First-principles data

CH2/Si(100)-(2×1)-Cl (one Cl bonded to each dimer atom), coverage 0.85 per nm², reacted: its C on 2 Si, inserted into a surface bond, and in the surface 1 Si-Si bond opened by HSE06-D3//r²SCAN+rVV10 (remark: not checked against measurements; other products may be lower) → reactive adsorption energy relative to the gas-phase molecule (negative = exothermic) -4.91 eV
SiH3(NMe2) adsorbed on dried amorphous SiO2, with strained, exposed Si and 1.4 free OH per nm², coverage 0.69 per nm², reacted: split into SiC2H8N (on O) and H (on Si), 1 Si-H bond opened by rev-vdW-DF2//r²SCAN+rVV10 (remark: the same calculation in r2SCAN+rVV10 missed its lab check; one small patch, and a learned potential made the glass; the surface is metastable, as it has a lower form; other products may be lower) → reactive adsorption energy relative to the gas-phase molecule (negative = exothermic) -2.97 eV